Computed values

Crystal & Symmetry & Method & C$_{46}$ [GPa] \\
\hline
Cu2C5NH4SBr & Pc & DFT-r2SCAN & -4.8 \\